DFT results

We ran HSE06 hybrid DFT on TaMo2TiSe8 (space group P-6m2, hexagonal) (remark: doubtful: it includes the strain energy of another functional's geometry) and found that its heat of formation is -0.88 eV atom⁻¹.